- α-quartz SiO2, Mg_Si center, minimum-energy configuration at every charge state: HSE (remark: not checked against measurements) (1−/2−) charge transition level above the VBM 3.00 eV, pressure coefficient of the (-1/-2) charge transition level with respect to the valence band edge -5 meV/GPa, d(EC − ET)/dp, -1/-2 level 110 meV/GPa